Simulation summary

crystal & system & method & remark & core-level Ga 2p binding-energy shift (relative to its element's mean in the defect-free film) [eV] \\
\hline
underdense amorphous InGaZnO$_4$ of density 5.24 g/cm³ & Ga atom (neighbours O at 1.89, 1.92 and 2.02 Å; H at 1.53 Å; nearest metal In at 3.04 Å; 1.53 Å from the defect) at interstitial H (charge -1; as H on metal; nearest metals Ga at 1.5 Å, Ga at 2.8 Å, Zn at 3.0 Å, Ga at 3.1 Å and Zn at 3.7 Å) & HSE06 ΔSCF on r2SCAN geometries & not checked against measurements; a learned potential made the glass; usually not the lowest form at this charge; without the cell's charged background, about 0.2 eV higher per unit of positive charge & 0.14 \\